Simulation summary

DFT-r2SCAN gives Al1 Ga1 Ni1 O4 [Imma, no. 74] a maximum on-site magnetic moment of 1.63 μ_B, a saturation magnetisation μ_0M_s of 0.00 T and an energy of the lowest non-ferromagnetic order relative to the ferromagnetic state of -12 meV per magnetic atom.